DFT results

[ωB97M-V/SMD//B3LYP-D4 with no outer waters] aqueous [CeCl2(OH)(H2O)4]⁺, pentagonal bipyramidal, singlet: WBI_min(Ce–Cl) = 0.86, largest Ce–Cl Wiberg bond order = 0.96, WBI of the Ce–O(hydroxide) bond = 1.32, minimum Ce–water Wiberg bond order = 0.35, WBI_max(Ce–OH₂) = 0.39